DFT results

HfSe₂ (P-3m1), neutral hafnium monovacancy, 27-atom supercell at -1.5% equibiaxial strain parallel to (0001), Hf-rich growth conditions by PET-OMAD-S (machine-learned potential) (remark: doubtful: it includes the strain energy of another functional's geometry) → E_f 6.59 eV
MnGa2O4 (Fd-3m), neutral Mn vacancy, 28-atom cell, from the pure elements by PBE → E_f 3.56 eV